DFT results

| compound | space group | case | functional | result |
|---|---|---|---|---|
| SnFeAg2S4 | Fmm2 | germanium substituting for tin (Ge_Sn), substituted fraction x = 1/4 | PBEsol+DMFT | long-time d-shell moment in the paramagnet (maximum over sites) 3.733 μ_B; instantaneous d-shell moment (maximum over sites) 3.799 μ_B |
| Co2AgAl | P-6m2 | (11-20) surface, 4.0 Å film | PBEsol+DMFT | long-time d-shell moment in the paramagnet (maximum over sites) 1.283 μ_B; instantaneous d-shell moment (maximum over sites) 1.717 μ_B; quasiparticle mass enhancement 1/Z 3.905 |
| PtFeCa2Sr2O8 | Amm2 | - | PBEsol+DMFT | long-time d-shell moment in the paramagnet (maximum over sites) 3.745 μ_B; instantaneous d-shell moment (maximum over sites) 3.888 μ_B |
| Co4MnY | F-43m | - | PBEsol+DMFT | long-time d-shell moment in the paramagnet (maximum over sites) 3.843 μ_B; instantaneous d-shell moment (maximum over sites) 3.943 μ_B |
| NiMn3 | I4/mmm | molybdenum substituting for manganese (Mo_Mn) (site 1 of 2), substituted fraction x = 1/24 | PBEsol+DMFT | long-time d-shell moment in the paramagnet (maximum over sites) 1.127 μ_B; instantaneous d-shell moment (maximum over sites) 2.339 μ_B |
| Ni4Ir3 | I4/mmm | - | PBEsol+DMFT | long-time d-shell moment in the paramagnet (maximum over sites) 0.185 μ_B; instantaneous d-shell moment (maximum over sites) 1.056 μ_B; quasiparticle mass enhancement 1/Z 1.436 |
| NiTa3S6 | P6322 | - | PBEsol+DMFT | long-time d-shell moment in the paramagnet (maximum over sites) 0.502 μ_B; instantaneous d-shell moment (maximum over sites) 1.093 μ_B |
| AlMnCrMo | F-43m | - | PBEsol+DMFT | long-time d-shell moment in the paramagnet (maximum over sites) 0.951 μ_B; instantaneous d-shell moment (maximum over sites) 2.169 μ_B; quasiparticle mass enhancement 1/Z 1.967 |